First-principles data

Task: estimate the HISS result for a complex of a Ge substitutional on Si and a C vacancy in 4H-silicon carbide (hk configuration, Si(h) and C(k) sites, total magnetic moment 1 μ_B for q = +1 and 0 μ_B for q = 0) (remark: a lower electronic state was found; such values missed their lab check).
Answer: emission width at 0 K (electron capture at charge +1) 0.40 eV and emission width at 0 K (hole capture at charge 0) 0.44 eV